Computed values

| Crystal | Symmetry | Theory | ε∞ (HSE06) |
|---|---|---|---|
| NaSbTe2 | R-3m | HSE06, on the structure from r2SCAN+rVV10 | 14.05 |
| BaO3Se | P21/m | HSE06, on the structure from r2SCAN+rVV10 | 3.14 |
| O8SnTi3 | Cmmm | HSE06, on the structure from r2SCANh | 5.38 |
| Hf2S3Se3 | Pm | HSE06, on the structure from r2SCAN+rVV10 | 7.18 |
| AsBa4BiO | I4mm | HSE06, on the structure from r2SCAN | 7.84 |
| AlPSZn | R3m | HSE06, on the structure from r2SCAN | 6.13 |
| PPdS | Pbcn | HSE06, on the structure from r2SCAN+rVV10 | 10.34 |
| AlAsSZn | R3m | HSE06, on the structure from r2SCAN+rVV10 | 6.54 |
| SrCa3Hf4O12 | Pm | HSE06, on the structure from r2SCAN | 3.86 |
| BaO5Ti2 | C2 | HSE06, on the structure from r2SCAN+rVV10 | 4.56 |
| Ba3Mo2O9 | R-3c | HSE06, on the structure from r2SCAN | 3.95 |
| AlGeP | P3m1 | HSE06, on the structure from r2SCAN | 9.44 |